BaSeS3 (space group P2_1/m, No. 11), (100) surface, 21.7 Å thick layer by DFT-PBEsol → EA 3.77 eV